Simulation summary

Formula & System & Functional & Remark & ¹⁷O quadrupole coupling C_Q (eQV_zz/h) [MHz] \\
\hline
amorphous InGaZnO4 & O atom (bonded to 1 In, 1 Ga and 2 Zn; 3.78 Å from the defect) at an O vacancy (charge +2; the missing O was bonded to 1 In, 1 Ga and 2 Zn; nearest metals Ga at 2.0 Å, Zn at 2.1 Å, Zn at 2.2 Å, In at 2.4 Å and Ga at 3.5 Å) & HSE06 on r2SCAN geometries & such values missed their lab check; a learned potential made the glass; the sign means little, as η is near 1 & -2.34 \\